DFT results

| crystal | symmetry | system | functional | d_min(Si–S), q = +4 [Å] | silicon displacement from the lattice site in the +4 charge state [Å] | d_min(Si–S), q = +2 [Å] | silicon displacement from the lattice site in the +2 charge state [Å] | d_min(Si–Zn), q = 0 [Å] | silicon displacement from the lattice site in the 0 charge state [Å] |
|---|---|---|---|---|---|---|---|---|---|
| ordered ZnSe0.25S0.75 | P-43m | Si_S, alloy with ordered site occupancies | HSE06 | 2.27 | 1.99 | 2.25 | 1.34 | 2.43 | 0.00 |